With PBEsol, we obtain for a Te-on-As substitution (Te_As) in tetragonal Sr₂AsF [P4/mmm, tetragonal] (under -3% of biaxial strain in the (001) plane (on the ordered crystal's own axes), 1 in 8) a substitutional energy of -0.1 eV. With r2SCAN, we obtain for a Si-on-Ga substitution (Si_Ga) in tetragonal YTi₂Ga₄ [I4/mmm, tetragonal] (1 in 16) a substitutional energy of -0.1 eV. Calculations on a Ga-on-Zn substitution (Ga_Zn) (site 2 of 2) in trigonal MgHg₃Zn₂O₆ [P3m1, trigonal] (1 in 6) with r²SCAN+rVV10 yield a substitutional energy of -1.7 eV. Calculations on a Sb-on-Ge substitution (Sb_Ge) in rhombohedral ordered Ge₀.₁₂₅Si₀.₈₇₅ [R3m, rhombohedral] (1 in 4) with LDA yield a substitutional energy of 1.0 eV. Calculations on a Si-on-N substitution (Si_N) (site 4 of 5) in rhombohedral YSc₃InN₅ [R3m, rhombohedral] (1 in 15) with r2SCAN yield a substitutional energy of 6.6 eV. Calculations on a Ca-on-Sr substitution (Ca_Sr) in tetragonal Sr₂NiTeO₆ [I4/m, tetragonal] (1 in 6) with PBEsol (remark: not the ground state) yield a substitutional energy of 0.2 eV. With PBE, we obtain for Ni substituting for Co (site 4 of 4) in Co8GeSi7 [R3] (1 in 16) (remark: doubtful: it includes the strain energy of another functional's geometry) a substitutional energy of 0.1 eV. With PET-OMat-S (machine-learned potential), we obtain for a Pb-on-Ti substitution (Pb_Ti) in a sheet of ordered TiCl₁.₅Br₁.₅ (1 in 8) a substitutional energy of 1.5 eV.